DFT results

[transition-state theory on HSE06-D3(BJ)//r2SCAN+rVV10 with a ωB97M-V cluster correction] α-cristobalite SiO2(101) with 4.9 single silanols per nm², etch step (*CH2)SiF(CH3)2 + HF(g) → *CH3 + SiF2(CH3)2(g) (HF breaking the last Si-C back bond), 1.63 nm² cell (remark: r2SCAN+rVV10 missed its lab check on barriers): log₁₀ of the barrier-crossing rate (s⁻¹ per free site) from the gas phase at 25 °C and 1 Torr = -19.0, log₁₀ of the barrier-crossing rate (s⁻¹ per free site) from the gas phase at 250 °C and 1 Torr = -9.6, log₁₀ of the barrier-crossing rate (s⁻¹ per free site) from the gas phase at 600 °C and 1 Torr = -4.6, log10 of the elementary-step rate constant in s⁻¹ from the adsorbed state at T = 25 °C = -13.9, log10 of the elementary-step rate constant in s⁻¹ from the adsorbed state at T = 250 °C = -2.6, log10 of the elementary-step rate constant in s⁻¹ from the adsorbed state at T = 600 °C = 3.4